| Compound | System | Functional | Remark | Activation energy of non-dissociative desorption at 250 °C (Arrhenius) [eV] | log10 k_des (k_des in s⁻¹) for desorption of the intact molecule at 150 °C | log10 k_des (k_des in s⁻¹) for desorption of the intact molecule at 250 °C |
|---|---|---|---|---|---|---|
| bare W(110) | (cyclopentadienyl)tris(dimethylamido)hafnium adsorbed on a full inhibitor layer of N,N-dimethylaniline (bound by PhNMe2 → C8H10N* + ½ H2; 2.0 per nm²), 1.48 nm² cell | transition-state theory on rev-vdW-DF2//r²SCAN+rVV10 | not checked against measurements; with estimated vibrations | 0.70 | 10.7 | 12.4 |